Calculated properties

Compound & Symmetry & System & Theory & Volume [Å³/atom] \\
\hline
Ag2GeSTe2 & Cmc21 & +1.6% uniaxial strain along [100] & PET-OMAD-S+D3(BJ) (machine-learned potential) & 25.7 \\